Formula  System  Theory  Remark  Transition level above valence band of monolayer WSe2 (+2/0) [eV]  Transition level below conduction band of monolayer WSe2 (+2/0) [eV]  Transition level above valence band of amorphous HfO2 (+2/0) [eV]  Transition level below conduction band of amorphous HfO2 (+2/0) [eV]
O vacancy near the interface of amorphous HfO₂ on single-layer WSe₂  4.6 Å into the amorphous HfO2 from interface 1, at a site bonded to 4 Hf  HSE06+D3(BJ)  one site in one model; a lower structure may be missing; this method missed its lab check  1.73  0.02  4.07  1.48